DFT results

formula; case; theory; remark; result
aqueous-phase conversion of [CdF(H2O)5]⁺ to [CdF(OH)(H2O)3] with release of H2O and H⁺; -; r²SCAN-D4/SMD//B3LYP-D4 with no outer waters and a literature proton hydration energy; "the same calculation in ωB97M-V/SMD missed its lab check; the method's mean absolute error on like measurements is 4.0 log units; a structure keeps a stray imaginary mode"; −log₁₀ K_a (T = 25 °C) 11.2
dissociation step [Pt(OH)(H2O)3]⁺ = [Pt(OH)2(H2O)2] + H⁺ (aqueous); -; ωB97M-V/SMD//B3LYP-D4 with 12 explicit outer waters plus a DLPNO-CCSD(T) correction found without them; "the same calculation in ωB97M-V/SMD missed its lab check; the method's mean absolute error on like measurements is 1.9 log units"; −log₁₀ K_a (T = 25 °C) 4.9
dissociation step [Mg(OH)(H2O)5]⁺ = [Mg(OH)2(H2O)4] + H⁺ (aqueous); -; LC-ωPBE-D3(BJ)/SMD//B3LYP-D4 with no outer waters and a literature proton hydration energy; "the same calculation in ωB97M-V/SMD missed its lab check; the method's mean absolute error on like measurements is 4.1 log units"; −log₁₀ K_a (T = 25 °C) 18.4
aqueous-phase deprotonation step [Ta(C3H2O4)(OH)3(H2O)] → [TaO(C3H2O4)(OH)2(H2O)]⁻ + H⁺; ligand, in any protonation state: malonate; r²SCAN-D4/SMD//B3LYP-D4 with 12 explicit outer waters; "the same calculation in ωB97M-V/SMD missed its lab check; the method's mean absolute error on like measurements is 2.6 log units"; −log₁₀ K_a (T = 25 °C) 1.9
[YCl(H2O)7]²⁺(aq) ⇌ [YCl(OH)(H2O)6]⁺(aq) + H⁺(aq); -; PBE0-D3(BJ)/SMD//B3LYP-D4 with no outer waters and a literature proton hydration energy; "the same calculation in ωB97M-V/SMD missed its lab check; the method's mean absolute error on like measurements is 4.1 log units"; −log₁₀ K_a (T = 25 °C) 9.6
aqueous-phase conversion of [CuF(H2O)5]⁺ to [CuF(OH)(H2O)3] with release of H2O and H⁺; -; PBE0-D3(BJ)/SMD//B3LYP-D4 with 12 explicit outer waters; "the same calculation in ωB97M-V/SMD missed its lab check; the method's mean absolute error on like measurements is 2.2 log units"; −log₁₀ K_a (T = 25 °C) 4.9
[Cu(C2H8N2)(H2O)3]²⁺(aq) ⇌ [Cu(C2H8N2)(OH)(H2O)2]⁺(aq) + H⁺(aq); ligand, in any protonation state: ethylenediamine; PBE0-D3(BJ)/SMD//B3LYP-D4 with no outer waters and a literature proton hydration energy; "the same calculation in ωB97M-V/SMD missed its lab check; the method's mean absolute error on like measurements is 4.1 log units"; −log₁₀ K_a (T = 25 °C) 8.4
dissociation step [Zn(H3SiO4)(H2O)5]⁺ = [Zn(H3SiO4)(OH)(H2O)4] + H⁺ (aqueous); ligand, in any protonation state: silicate; DLPNO-CCSD(T)/CBS//B3LYP-D4 plus ωB97M-V/SMD solvation with no outer waters and a literature proton hydration energy; "the same calculation in ωB97M-V/SMD missed its lab check; the method's mean absolute error on like measurements is 4.4 log units"; −log₁₀ K_a (T = 25 °C) 10.4
acid dissociation [BiF2(H2O)5]⁺ ⇌ [BiF2(OH)(H2O)2] + 2 H2O + H⁺ in water; -; ωB97M-V/C-PCM//B3LYP-D4 with no outer waters and a literature proton hydration energy; the same calculation in ωB97M-V/SMD missed its lab check; −log₁₀ K_a (T = 25 °C) -1.7
reaction [Fe(NH3)2(H2O)4]³⁺ ⇌ [Fe(NH3)2(OH)(H2O)3]²⁺ + H⁺ in aqueous solution; -; ωB97M-V/SMD//B3LYP-D4 with no outer waters and a literature proton hydration energy; "this method missed its lab check; the method's mean absolute error on like measurements is 4.1 log units"; "−log₁₀ K_a (T = 25 °C) -6.8; standard Gibbs free energy of reaction at 25 °C -38.7 kJ mol⁻¹"
the aqueous equilibrium [YF3(H2O)4] ⇌ [YF3(OH)(H2O)2]⁻ + H2O + H⁺; -; ωB97M-V/SMD//B3LYP-D4 with no outer waters and a literature proton hydration energy; "this method missed its lab check; the method's mean absolute error on like measurements is 4.1 log units"; "−log₁₀ K_a (T = 25 °C) 10.1; standard Gibbs free energy of reaction at 25 °C 57.8 kJ mol⁻¹"
aqueous equilibrium [Cu(SO4)(H2O)3]⁻ ⇌ [Cu(SO4)(OH)]²⁻ + 2 H2O + H⁺; ligand, in any protonation state: sulfate; PBE0-D3(BJ)/SMD//B3LYP-D4 with no outer waters and a literature proton hydration energy; "the same calculation in ωB97M-V/SMD missed its lab check; the method's mean absolute error on like measurements is 4.1 log units"; −log₁₀ K_a (T = 25 °C) 9.0
aqueous equilibrium [Al(C2H7O7P2)(H2O)4]²⁺ + H2O ⇌ [Al(C2H6O7P2)(H2O)5]⁺ + H⁺; ligand, in any protonation state: 1-hydroxyethane-1,1-diphosphonate; ωB97M-V/SMD//B3LYP-D4 with no outer waters and a literature proton hydration energy; "this method missed its lab check; the method's mean absolute error on like measurements is 4.1 log units"; "−log₁₀ K_a (T = 25 °C) -4.4; standard Gibbs free energy of reaction at 25 °C -25.2 kJ mol⁻¹"
the aqueous equilibrium [MnF(H2O)5]⁺ ⇌ [MnF(OH)(H2O)4] + H⁺; -; ωB97M-V/SMD//B3LYP-D4 with 12 explicit outer waters; "this method missed its lab check; the method's mean absolute error on like measurements is 1.6 log units"; "−log₁₀ K_a (T = 25 °C) 9.8; standard Gibbs free energy of reaction at 25 °C 55.7 kJ mol⁻¹"
the aqueous equilibrium [CeF2(H2O)6]⁺ ⇌ [CeF2(OH)(H2O)2] + 3 H2O + H⁺; -; LC-ωPBE-D3(BJ)/SMD//B3LYP-D4 with no outer waters and a literature proton hydration energy; "the same calculation in ωB97M-V/SMD missed its lab check; the method's mean absolute error on like measurements is 4.1 log units"; −log₁₀ K_a (T = 25 °C) 10.4
addition of H2O to [SiF3(OH)2]⁻ with loss of H⁺ to form [SiF3(OH)3]²⁻ in aqueous media; -; ωB97M-V/C-PCM//B3LYP-D4 with no outer waters and a literature proton hydration energy; the same calculation in ωB97M-V/SMD missed its lab check; −log₁₀ K_a (T = 25 °C) 22.6
dissociation step [Ru(SO4)(H2O)5]⁺ = [Ru(SO4)(OH)(H2O)4] + H⁺ (aqueous); ligand, in any protonation state: sulfate; ωB97M-V/SMD//B3LYP-D4 with 12 explicit outer waters; "this method missed its lab check; the method's mean absolute error on like measurements is 1.6 log units; a structure keeps a stray imaginary mode"; "−log₁₀ K_a (T = 25 °C) 3.3; standard Gibbs free energy of reaction at 25 °C 18.9 kJ mol⁻¹"
ionization of C4H5O5⁻ to its conjugate base C4H4O5²⁻ and H⁺ in aqueous solution; ligand, in any protonation state: L-malate; PBE0-D3(BJ)/SMD//B3LYP-D4 with 12 explicit outer waters; the method's mean absolute error on like measurements is 1.6 log units; −log₁₀ K_a (T = 25 °C) 3.0
aqueous deprotonation step [WO(O2)2(OH)(H2O)]⁻ → [WO(O2)2(OH)2]²⁻ + H⁺; ligand, in any protonation state: peroxide; LC-ωPBE-D3(BJ)/SMD//B3LYP-D4 with no outer waters and a literature proton hydration energy; "the same calculation in ωB97M-V/SMD missed its lab check; the method's mean absolute error on like measurements is 4.1 log units"; −log₁₀ K_a (T = 25 °C) 14.7
ionization of aqueous CH2N4 to CHN4⁻ and H⁺; ligand, in any protonation state: tetrazolate; r²SCAN-D4/SMD//B3LYP-D4 with 12 explicit outer waters; the method's mean absolute error on like measurements is 2.0 log units; −log₁₀ K_a (T = 25 °C) 3.2
dissociation step [Mn(OH)2(H2O)4]⁺ = [Mn(OH)3(H2O)3] + H⁺ (aqueous); -; PBE0-D3(BJ)/SMD//B3LYP-D4 with no outer waters and a literature proton hydration energy; "the same calculation in ωB97M-V/SMD missed its lab check; the method's mean absolute error on like measurements is 4.1 log units"; −log₁₀ K_a (T = 25 °C) 5.2
acid dissociation [VO(C2H5NO2)(OH)2(H2O)2]⁺ ⇌ [VO2(C2H4NO2)(H2O)] + 2 H2O + H⁺ in water; ligand, in any protonation state: glycinate; ωB97M-V/SMD//B3LYP-D4 with 12 explicit outer waters; "this method missed its lab check; the method's mean absolute error on like measurements is 1.6 log units"; "−log₁₀ K_a (T = 25 °C) 0.0; standard Gibbs free energy of reaction at 25 °C -0.2 kJ mol⁻¹"
aqueous deprotonation step [WO2Cl2(OH)(H2O)]⁻ → [WO2Cl2(OH)2]²⁻ + H⁺; -; ωB97M-V/SMD//B3LYP-D4 with 12 explicit outer waters; "this method missed its lab check; the method's mean absolute error on like measurements is 1.6 log units"; "−log₁₀ K_a (T = 25 °C) 2.2; standard Gibbs free energy of reaction at 25 °C 12.7 kJ mol⁻¹"
aqueous deprotonation step [Hf(OH)5(H2O)]⁻ → [Hf(OH)6]²⁻ + H⁺; -; r²SCAN-D4/SMD//B3LYP-D4 with 12 explicit outer waters; "the same calculation in ωB97M-V/SMD missed its lab check; the method's mean absolute error on like measurements is 2.6 log units; a structure keeps a stray imaginary mode"; −log₁₀ K_a (T = 25 °C) 8.3
aqueous equilibrium [AsO3(OH)]²⁻ ⇌ [AsO4]³⁻ + H⁺; -; PBE0-D3(BJ)/SMD//B3LYP-D4 with no outer waters and a literature proton hydration energy; "the same calculation in ωB97M-V/SMD missed its lab check; the method's mean absolute error on like measurements is 4.1 log units"; −log₁₀ K_a (T = 25 °C) 23.1
the aqueous equilibrium [SnF2(H2O)] ⇌ [SnF2(OH)]⁻ + H⁺; -; ωB97M-V/SMD//B3LYP-D4 with 12 explicit outer waters; "this method missed its lab check; the method's mean absolute error on like measurements is 1.6 log units"; "−log₁₀ K_a (T = 25 °C) 5.6; standard Gibbs free energy of reaction at 25 °C 32.1 kJ mol⁻¹"
ionization of aqueous C2H4N4 to C2H3N4⁻ and H⁺; ligand, in any protonation state: 3-amino-1,2,4-triazole; ωB97M-V/SMD//B3LYP-D4 with 12 explicit outer waters plus a DLPNO-CCSD(T) correction found without them; the method's mean absolute error on like measurements is 1.0 log units; −log₁₀ K_a (T = 25 °C) 10.4
dissociation step [VOF2(HF)(H2O)2]⁺ = [VOF3(H2O)2] + H⁺ (aqueous); -; PBE0-D3(BJ)/SMD//B3LYP-D4 with no outer waters and a literature proton hydration energy; "the same calculation in ωB97M-V/SMD missed its lab check; the method's mean absolute error on like measurements is 4.1 log units"; −log₁₀ K_a (T = 25 °C) -17.8
aqueous-phase deprotonation step [SeO2(OH)2] → [SeO3(OH)]⁻ + H⁺; -; DLPNO-CCSD(T)/CBS//B3LYP-D4 plus ωB97M-V/SMD solvation with no outer waters and a literature proton hydration energy; "the same calculation in ωB97M-V/SMD missed its lab check; the method's mean absolute error on like measurements is 4.4 log units"; −log₁₀ K_a (T = 25 °C) -5.1
dissociation step [Ta(OH)4(H2O)2]⁺ = [TaO(OH)3(H2O)2] + H⁺ (aqueous); -; LC-ωPBE-D3(BJ)/SMD//B3LYP-D4 with no outer waters and a literature proton hydration energy; "the same calculation in ωB97M-V/SMD missed its lab check; the method's mean absolute error on like measurements is 4.1 log units"; −log₁₀ K_a (T = 25 °C) 4.7
ionization of C6H8NO6⁻ to its conjugate base C6H7NO6²⁻ and H⁺ in aqueous solution; ligand, in any protonation state: nitrilotriacetate; ωB97M-V/C-PCM//B3LYP-D4 with no outer waters and a literature proton hydration energy; the same calculation in ωB97M-V/SMD missed its lab check; −log₁₀ K_a (T = 25 °C) 4.0
aqueous-phase conversion of [Co(CH2N5)(H2O)5]⁺ to [Co(CH2N5)(OH)(H2O)3] with release of H2O and H⁺; ligand, in any protonation state: 5-aminotetrazolate; r²SCAN-D4/SMD//B3LYP-D4 with 12 explicit outer waters; "the same calculation in ωB97M-V/SMD missed its lab check; the method's mean absolute error on like measurements is 2.6 log units"; −log₁₀ K_a (T = 25 °C) 8.9